First-principles data

DFT (LDA) run on paraelectric antimony sulfide iodide finished: m_e* = 0.29 m_0
DFT-PBE run on Al6Ni5Co [P2/m, #10], biaxial ε_∥ = -0.8%, (001) plane finished: longest Co bond length in the first coordination shell = 2.487 Å, out-of-plane strain ε_⊥ for the (001) orientation = 0.971 %
DFT-PBE run on BaC2 (barium acetylide) [C2/c, #15] finished: closest interatomic contact involving barium = 2.971 Å
DFT-PBE run on Au3In3N2P2 [P4mm] finished: DOS near E_F (about ±0.2 eV) = 0.382 states/eV per atom